Computed values

With r²SCAN, we obtain for CoB2O4 (C2/c) (remark: not the ground state; doubtful: the run may have ended in a false, metastable or unconverged electronic or spin state) a minimum optical phonon frequency ω_min at the Γ point (imaginary modes negative) of -1346 cm⁻¹.